Formula & Space group & System & Method & ⁷⁵As NQCC [MHz] & Spin density integrated over the atom's Voronoi cell [electrons] \\
\hline
zinc-blende GaAs & F-43m & Si on Ga's site next to a vacancy of Ga, charge -1, spin 1/2, about C1 symmetry, nucleus: As with 3 Ga at 2.42 to 2.46 Å, 3.6 Å from the atom with the most spin & r2SCAN on HSE06 geometries & -41.3 & 0.101 \\